[DD-RSH-CAM] Ga3AlSb4 in P-43m, Mg on Al's site: transition level above valence band (0/-1) = 0.02 eV, transition level below conduction band (0/-1) = 1.07 eV
[r2SCAN+rVV10 with HSE06 band edges] Sr2Si2Se5 in P21/c, Sr vacancy defect (Vac_Sr), on the 4e position, fractional coordinates 0.02, 0.16, 0.47 (remark: further charges may be stable): transition level above valence band (+2/+1) = 0.45 eV, transition level below conduction band (+2/+1) = 2.40 eV, transition level above valence band (+1/0) = 0.61 eV, transition level below conduction band (+1/0) = 2.23 eV, transition level above valence band (0/-2) = 0.70 eV, transition level below conduction band (0/-2) = 2.15 eV